Simulation summary

Formula  Functional  Remark  Work of separation of the interface [J m⁻²]
the Σ11 (113)[1-10] symmetric tilt grain boundary in CsCl-type RuAl  r²SCAN  not checked against measurements  3.83